According to SOGGA, Ta5Pd2 in I4/mmm has a formation energy of -0.2 eV atom⁻¹.

At the PBEsol+DMFT level, MnRh2Al3 in P4/mmm (on the lattice of MnCo2Al3) shows a largest persistent d-electron local moment in the paramagnet of 1.445 μ_B, a largest instantaneous d-shell magnetic moment of 2.243 μ_B and a quasiparticle mass renormalisation of 2.742.

According to GGA-PBEsol, Hf2Mo in P-3m1 has an ab-plane ρ × λ of 10.26 10⁻¹⁶ Ω m², a ρ0 × λ (∥ c) of 8.979 10⁻¹⁶ Ω m², a Poisson's ratio (Voigt–Reuss–Hill average) of 0.377, a vL (polycrystal) of 3.870 km s⁻¹, a transverse elastic wave velocity in the polycrystal of 1.723 km s⁻¹ and a Debye temperature derived from elastic moduli of 217.4 K.

According to r2SCAN meta-GGA, ZnAu₂Sr₂Si₅ in Amm2 has a volume of 20 Å³/atom.

According to AM05, TiMo2Ru in Immm (on the lattice of TiV2Ru) has a N(E) within ~0.2 eV of EF of 0.605 states/eV per atom and a Fermi velocity averaged over the Fermi surface of 6.083 10⁵ m/s.

According to SevenNet-0 (machine-learned potential), CsGeSbI₆ in P312 has a wavenumber of the lowest-lying optical phonon at the Brillouin zone centre (negative if imaginary) of 20.79 cm⁻¹.

At the PET-OMAD-S (machine-learned potential) level, ordered PbSnS₁.₅Se₀.₅ in R3̄m shows a bulk modulus of 53 GPa.

According to r2SCAN meta-GGA, ordered CdGeAs₀.₅P₁.₅ in C2 (uniaxially strained by -1% along [100]) (remark: without LO-TO splitting) has a top zone-centre optical mode of 379 cm⁻¹.

At the r2SCAN meta-GGA level, CsLaHgBr6 in P312 (at 1 GPa) shows a volume of 39 Å³/atom.

At the HSE06 hybrid DFT level, AlBP₂ in R3m (at a pressure of 6 GPa) shows a computed Eg of 1.1 eV.

According to PBEsol+SOC, MgLa2TlN in P4/mmm has a N(E) within ~0.2 eV of EF of 0.389 states/eV per atom.

At the Stillinger-Weber (force field) level, ordered Cd₀.₅Zn₀.₅S₀.₂₅Se₀.₇₅ in R3m shows an elastic stiffness c44 of 28.93 GPa, a Poisson's ratio (Voigt–Reuss–Hill average) of 0.284, a vL (polycrystal) of 4.503 km s⁻¹, a transverse elastic wave velocity in the polycrystal of 2.475 km s⁻¹ and a Debye temperature derived from elastic moduli of 283.4 K.

At the HSE06 hybrid DFT level, Li₅NBr₂ in Immm (shear strain of +3.38% between the [010] and [100] directions) shows a computed direct gap Eg,dir of 3.528 eV, a strain energy per atom of 1.398 meV per atom and a shearing stress (τ) of 0.774 GPa.

At the SCAN level, AlCuRu in P4/nmm (cell parameters taken from FeCuAl) shows a computed Eg of 0.0 eV.

At the AM05 level, Cd₂BeTe₃ in P3m1 shows a computed Eg of 1.0 eV.

According to HSE06 hybrid DFT, Ru₂CaSb₂ in I4/mmm (cell parameters taken from LaRu₂Sb₂) has a N(E) within ~0.2 eV of EF of 0.251 states/eV per atom.

According to PET-OMat-S (machine-learned potential), chalcopyrite ZnSiAs2 in I-42d has a formation energy of -0.2 eV atom⁻¹. As measured, it has a formation enthalpy of -92.9 kJ/mol, or -0.241 eV/atom.

According to HSE06 hybrid DFT, beta-Ti₄Bi₂O₁₁ (biaxial ε∥ = -2%, (001) plane) has a computed direct gap Eg,dir of 4.035 eV, a strain energy per atom of 8.946 meV per atom and a ⟨σ∥⟩ (tension positive) of -5.971 GPa.

At the GGA-PBEsol level, NiNb₄ in Fmmm shows a N(E) within ~0.2 eV of EF of 0.984 states/eV per atom, a GH of 58.05 GPa, a polycrystalline Young's modulus (Hill) of 158.0 GPa, a Poisson's ratio (Voigt–Reuss–Hill average) of 0.361, a vL (polycrystal) of 5.477 km s⁻¹ and a transverse elastic wave velocity in the polycrystal of 2.554 km s⁻¹.

According to GGA-PBEsol, Cu₂Pt₃ in R3̄m (at a pressure of 8 GPa) has a N(E) within ~0.2 eV of EF of 0.803 states/eV per atom.

According to vdW-DF-C09, NiPtRu₂ in Pmmm has a N(E) within ~0.2 eV of EF of 1.460 states/eV per atom and a Fermi velocity averaged over the Fermi surface of 2.956 10⁵ m/s.

According to PBEsol+U, MgZnSe2 in R-3m (-2.4% biaxial strain in the (10-10) plane) has a computed direct gap Eg,dir of 0.763 eV.

At the HSE06 hybrid DFT level, Ga₃P₂As in P3m1 (biaxial ε∥ = -1.5%, (0001) plane) shows a computed Eg of 1.9 eV.

According to TM, Ca₃As₂P in P6̄2m has a formation energy of -1.1 eV atom⁻¹.